Simulation summary

rev-vdW-DF2 gives monoclinic Ge4SSe3 (Pm, monoclinic) a cell volume per atom of 22.8 Å^3/atom.